{"formula": "PtHg₂", "sg": "P4/mmm", "case": "cobalt on the platinum site, 1 out of 8", "xc": "r2SCAN", "lattice constant a [Å]": 4.749, "unit-cell edge length c [Å]": 2.970, "mean dopant-site bond length (CN = 10) [Å]": 2.793, "relative change in volume per atom [%]": -1.128}